First-principles data

* In8Se [I4/mmm, #139]: r2SCAN per-atom electron population of the occupied In(5s) states 1.4, indium 5s band centre (filled states only, Fermi level at zero) -4.40 eV, per-atom electron population of the occupied In(5p) states 1.6, indium 5p band centre (filled states only, Fermi level at zero) -3.59 eV, per-atom electron population of the occupied Se(4p) states 4.4, selenium 4p band centre (filled states only, Fermi level at zero) -3.07 eV
* Sc2AuGe [P21/m, #11]: r2SCAN per-atom electron population of the occupied Ge(4p) states 3.5, germanium 4p band centre (filled states only, Fermi level at zero) -2.66 eV
* C13H11CuN3O5S [P1, #1]: r²SCAN+rVV10 per-atom electron population of the occupied N(2p) states 3.0, occupied N 2p band center relative to the valence band maximum -5.84 eV, per-atom electron population of the occupied H(1s) states 0.7, occupied H 1s band center relative to the valence band maximum -6.22 eV, per-atom electron population of the occupied S(3p) states 2.7, occupied S 3p band center relative to the valence band maximum -5.21 eV
* La2NiPdSi4 [Amm2, #38]: r2SCAN per-atom electron population of the occupied Pd(4d) states 9.2, palladium 4d band centre (filled states only, Fermi level at zero) -4.26 eV, per-atom electron population of the occupied Si(3p) states 2.9, silicon 3p band centre (filled states only, Fermi level at zero) -3.26 eV
* Pd3Ag2Se2 [C2/m]: r2SCAN per-atom electron population of the occupied Pd(4d) states 9.3, palladium 4d band centre (filled states only, Fermi level at zero) -2.71 eV, per-atom electron population of the occupied Ag(4d) states 9.9, silver 4d band centre (filled states only, Fermi level at zero) -4.17 eV, per-atom electron population of the occupied Se(4p) states 4.4, selenium 4p band centre (filled states only, Fermi level at zero) -4.33 eV
* SrCeV2O8 [I-4m2, #119]: r2SCAN per-atom electron population of the occupied Ce(5d) states 1.3, occupied Ce 5d band center relative to the valence band maximum -2.70 eV, per-atom electron population of the occupied Ce(4f) states 0.8, occupied Ce 4f band center relative to the valence band maximum -1.32 eV, per-atom electron population of the occupied V(3d) states 2.9, occupied V 3d band center relative to the valence band maximum -2.82 eV
* Zr2AlSn [P21/m, #11]: r2SCAN per-atom electron population of the occupied Zr(4d) states 3.1, zirconium 4d band centre (filled states only, Fermi level at zero) -1.60 eV, per-atom electron population of the occupied Al(3p) states 2.3, aluminum 3p band centre (filled states only, Fermi level at zero) -2.46 eV, per-atom electron population of the occupied Sn(5s) states 1.2, tin 5s band centre (filled states only, Fermi level at zero) -8.09 eV
* GeVO(PO4) [P-1, #2]: r²SCAN+U per-atom electron population of the occupied Ge(4s) states 1.6, occupied Ge 4s band center relative to the valence band maximum -5.14 eV, per-atom electron population of the occupied Ge(4p) states 1.2, occupied Ge 4p band center relative to the valence band maximum -4.16 eV, per-atom electron population of the occupied V(3d) states 3.1, occupied V 3d band center relative to the valence band maximum -2.36 eV
* GaNbO4 [C2/m, #12]: r2SCAN per-atom electron population of the occupied O(2p) states 4.9, occupied O 2p band center relative to the valence band maximum -2.12 eV
* NaNdGa4Se8 [Fddd, #70]: r²SCAN+rVV10 per-atom electron population of the occupied Nd(5d) states 1.7, per-atom electron population of the occupied Ga(4s) states 1.0, occupied Ga 4s band center relative to the valence band maximum -6.78 eV, per-atom electron population of the occupied Ga(4p) states 1.7, per-atom electron population of the occupied Se(4p) states 4.6, occupied Se 4p band center relative to the valence band maximum -2.03 eV
* Rb2LiAl3H12 [R-3m, #166]: r2SCAN per-atom electron population of the occupied Rb(4p) states 6.0, occupied Rb 4p band center relative to the valence band maximum -10.74 eV, per-atom electron population of the occupied Al(3p) states 1.9, occupied Al 3p band center relative to the valence band maximum -3.42 eV, per-atom electron population of the occupied H(1s) states 1.3, occupied H 1s band center relative to the valence band maximum -2.81 eV
* Sc2Zn5In [Cmcm]: r2SCAN per-atom electron population of the occupied In(5p) states 3.2, indium 5p band centre (filled states only, Fermi level at zero) -2.36 eV
* BaMg3Au [P21/m, #11]: r2SCAN per-atom electron population of the occupied Ba(5p) states 6.0, barium 5p band centre (filled states only, Fermi level at zero) -13.98 eV, per-atom electron population of the occupied Au(5d) states 9.8, gold 5d band centre (filled states only, Fermi level at zero) -4.91 eV
* roquesite (CuInS2): r2SCAN per-atom electron population of the occupied Cu(3d) states 9.8, occupied Cu 3d band center relative to the valence band maximum -1.72 eV, per-atom electron population of the occupied In(5s) states 1.0, occupied In 5s band center relative to the valence band maximum -7.17 eV, per-atom electron population of the occupied In(5p) states 1.5, per-atom electron population of the occupied S(3p) states 4.8
* InPo [R3m]: r²SCAN+rVV10 per-atom electron population of the occupied In(5s) states 1.2, indium 5s band centre (filled states only, Fermi level at zero) -5.96 eV, per-atom electron population of the occupied In(5p) states 1.8, indium 5p band centre (filled states only, Fermi level at zero) -3.66 eV, per-atom electron population of the occupied Po(6p) states 4.2, polonium 6p band centre (filled states only, Fermi level at zero) -2.76 eV
* K2Sc2Sb2S [I4/mmm, #139]: r²SCAN+rVV10 per-atom electron population of the occupied Sb(5p) states 4.3, antimony 5p band centre (filled states only, Fermi level at zero) -1.68 eV, per-atom electron population of the occupied S(3p) states 4.8, sulfur 3p band centre (filled states only, Fermi level at zero) -4.75 eV
* C3H8CuN2O4 [P21/c, #14]: r²SCAN+rVV10 per-atom electron population of the occupied N(2p) states 2.9, occupied N 2p band center relative to the valence band maximum -7.12 eV, per-atom electron population of the occupied H(1s) states 0.6, occupied H 1s band center relative to the valence band maximum -5.66 eV, per-atom electron population of the occupied Cu(3d) states 9.3, occupied Cu 3d band center relative to the valence band maximum -2.07 eV
* ThCo2SiC [Cmcm, #63]: r2SCAN per-atom electron population of the occupied Th(6d) states 2.8, per-atom electron population of the occupied Th(5f) states 0.6, thorium 5f band centre (filled states only, Fermi level at zero) -2.45 eV, per-atom electron population of the occupied Co(3d) states 7.8, cobalt 3d band centre (filled states only, Fermi level at zero) -2.41 eV, per-atom electron population of the occupied Si(3p) states 2.9
* LiSiTe2 [P-1, #2]: r²SCAN+rVV10 per-atom electron population of the occupied Si(3p) states 2.6, per-atom electron population of the occupied Te(5s) states 1.8, occupied Te 5s band center relative to the valence band maximum -10.77 eV, per-atom electron population of the occupied Te(5p) states 4.5, occupied Te 5p band center relative to the valence band maximum -2.29 eV
* La11Au4Al9 [Cmmm, #65]: r2SCAN per-atom electron population of the occupied La(5d) states 2.3, lanthanum 5d band centre (filled states only, Fermi level at zero) -2.10 eV, per-atom electron population of the occupied La(4f) states 0.2, lanthanum 4f band centre (filled states only, Fermi level at zero) -1.42 eV, per-atom electron population of the occupied Au(5d) states 9.4, gold 5d band centre (filled states only, Fermi level at zero) -5.36 eV
* C4H12N6NiS2 [P21/c, #14]: r²SCAN+rVV10 per-atom electron population of the occupied H(1s) states 0.5, occupied H 1s band center relative to the valence band maximum -6.87 eV, per-atom electron population of the occupied S(3p) states 4.4, occupied S 3p band center relative to the valence band maximum -3.09 eV
* double perovskite BaNdMn2O6: r²SCAN+U per-atom electron population of the occupied Ba(5p) states 5.9, barium 5p band centre (filled states only, Fermi level at zero) -11.27 eV, per-atom electron population of the occupied Nd(5d) states 1.1, neodymium 5d band centre (filled states only, Fermi level at zero) -3.65 eV, per-atom electron population of the occupied Mn(3d) states 4.9, manganese 3d band centre (filled states only, Fermi level at zero) -4.38 eV
* ordered Ba0.375Sr0.625MoO3 [P222, #16]: r²SCAN+U per-atom electron population of the occupied Ba(5p) states 5.9, occupied Ba 5p band center relative to the valence band maximum -12.45 eV, per-atom electron population of the occupied Mo(4d) states 3.8, occupied Mo 4d band center relative to the valence band maximum -4.36 eV, per-atom electron population of the occupied O(2p) states 5.1, occupied O 2p band center relative to the valence band maximum -4.27 eV
* K3CePr2Se6 [C2/m]: r²SCAN+rVV10 per-atom electron population of the occupied K(3p) states 6.0, occupied K 3p band center relative to the valence band maximum -14.31 eV, per-atom electron population of the occupied Ce(5d) states 1.7, per-atom electron population of the occupied Ce(4f) states 1.2, occupied Ce 4f band center relative to the valence band maximum -0.23 eV, per-atom electron population of the occupied Pr(5d) states 1.8